First-principles data

SnSSe [P3m1] by LAK → effective mass of electrons 0.35 m₀
GeHf2O6 [C222] by GGA-PBE (remark: doubtful: it includes the strain energy of another functional's geometry) → enthalpy of formation -2.64 eV/atom
As4P3Br3 [Cm], two-dimensional crystal, N = 2 layers by PET-MAD-S 1.6+D3(BJ) (machine-learned potential) → cleavage energy 0.27 J/m^2
L11 NiCu by LDA (VWN) (remark: doubtful) → net magnetic moment μ 0.00 μB per atom
ordered InTe0.5Se0.5, two-dimensional crystal by HSE (remark: doubtful) → EA 3.79 eV
hexagonal Sc3In [P63/mmc] by GGA-PBEsol (remark: doubtful) → density of states N(E) averaged over approximately E_F ± 0.4 eV 1.402 states/eV per atom
TaInSe2 [P3m1], neutral Ta antisite on the Se site, periodic cell with 36 atoms by GGA-PBEsol → mean radial displacement of the defect's first coordination shell (positive outward) -0.022 Å, largest host-atom relaxation distance 0.209 Å
2H-molybdenum(IV) sulfide, neutral Mo monovacancy, +1% biaxial (0001) strain, 24-atom supercell, Mo-rich conditions by PBE+D3(BJ) → ΔE_f 6.92 eV
Hf3Ti5N4 [Amm2] by PET-OMat-S (machine-learned potential) → incompressibility 192 GPa
TaNb2N3 (10-10) surface [R32], film 5.9 angstroms in thickness by rev-vdW-DF2 → E_vac − E_F 4.32 eV
K4HfCS6 [Imm2], (010) surface, 5.7 Å film by r²SCAN → ⟨d_NN⟩ 2.381 Å, z_max − z_min of the slab's atomic positions 4.030 Å, minimum atomic pair distance r_min 1.728 Å
ordered Ta0.2Nb0.8N [P-6m2], S dopant on a N site (site 1 of 3), sublattice concentration 1/20 by GGA-PBEsol → substitution energy E_sub 2.32 eV